plasma-free ALD of Ir metal on Ir(111) by successive pulses of IrH(CO)₄, O₃ and H₂, doses: 10 Pa for 2 s then 100 Pa for 10 s then 100 Pa for 10 s, with 5 s purges by a mean-field microkinetic model on r²SCAN+rVV10//rev-vdW-DF2 (worse than guessing on published processes) (remark: this model missed its lab check; the model has no sink for the precursor's carbon, so any that stays limits growth; saturation is unsure, as dense layers rebuild the surface) → lower bound of the atomic layer deposition temperature window, scanned over 50–400 °C 50 °C